Calculated properties

formula	space group	functional	remark	calculated bandgap [eV]	experimental value
tetragonal GaZn2CuTe4	#121	HSE06 with spin-orbit coupling	-	1.43	-
triclinic Zr12Li25CN23	#1	HSE06	-	2.46	-
tetragonal ZnAg15SiP15N32	#82	r2SCANh	-	3.13	-
Ga2Si2O7	C2/m	DD-r2SCANH with spin-orbit coupling	-	7.52	-
orthorhombic Sr23SiO24	#38	HSE06	-	2.78	-
cubic RuFe8W7Si8	#216	HSE06	-	0.08	-
orthorhombic WV2Hf2O12	#60	HSE06	-	4.69	-
monoclinic Al4Ca15Sb6Te12	#12	an optimally tuned hybrid with spin-orbit coupling	-	1.41	-
tetragonal BiLi7S2	#109	HSE06 with spin-orbit coupling	-	2.54	-
OsSi2P4	P1	r2SCAN	-	1.14	-
tetragonal Al2Li2GeTe6	#122	DD-RSH-CAM with spin-orbit coupling	-	1.38	-
hexagonal ordered W0.25Mo0.75Te2	#194	HSE06	-	1.22	-
tetragonal ordered CdGe0.75Si0.25P2	#81	G0W0 with spin-orbit coupling	-	1.91	-
triclinic ordered K1.2Li0.8BaMgH6	#1	DD-RSH-CAM with spin-orbit coupling	-	4.76	-
orthorhombic InLiF4	#60	HSE06	-	6.63	-
monoclinic Ag9Li3Te2	#11	r2SCAN	-	0.00	-
monoclinic Sc2Y4O9	#12	HSE06	-	5.35	-
rhombohedral La2NS	#166	r2SCAN	-	0.00	-
(AsF5)15(COF4)	Cm	r2SCAN+D4	-	4.33	-
Mg29In2Te32	P-42m	HSE06	-	1.84	-
Be2SeS	P63mc	HSEsol	-	3.76	-
hexagonal Pa3LiO8	#174	r2SCAN	-	3.26	-
orthorhombic TaNd3O7	#63	HSE06	4f levels left out	5.04	-
monoclinic In2LiK5NHS5	#9	HSE06	-	3.14	-
RbLuO2	R-3m	DD-r2SCANH with spin-orbit coupling	-	6.31	-
Sr2HfSiO6	Fm-3m	DD-RSH-CAM with spin-orbit coupling	-	7.34	-
orthorhombic ordered Mg0.8Zn0.2O	#63	HSE06	-	4.58	-
PtRuP8F24	Amm2	HSE06+D3	-	2.64	-
monoclinic NbInO4	-	r2SCAN	-	3.75	-
orthorhombic HfSrSe3	#62	HSE06+D3	-	0.72	-
rhombohedral RuLiO3	#148	HSE06	-	2.47	-
monoclinic ordered Hf0.5Ti0.5O2	#15	HSE06	-	4.61	Hf0.5Ti0.5O2 (orthorhombic, Pbcn): optical gap = 3.42 eV (film, annealed, indirect allowed transition, XPS Hf:Ti 0.38:0.62, optical absorption)